Calculated properties

HfLu2Au (P4/mmm) by HSE06 -> DOS within ~0.2 eV of EF 0.774 states/eV per atom, Fermi-surface average of vF 3.577 10⁵ m/s, VRH shear modulus G 39.17 GPa, Young's modulus (Voigt–Reuss–Hill average) 100.4 GPa, elastic stiffness constant C11 136.5 GPa, elastic stiffness constant C12 37.54 GPa
GePd (P4/nmm, tetragonal) by r²SCAN -> DOS within ~0.2 eV of EF 0.220 states/eV per atom, Fermi-surface average of vF 8.327 10⁵ m/s, orientationally averaged unscreened plasma frequency 5.498 eV, in-plane Drude plasma frequency 5.187 eV, free-carrier plasma energy in the c direction 6.073 eV, ⟨ρλ⟩ (orientational average) 16.68 10⁻¹⁶ Ω m²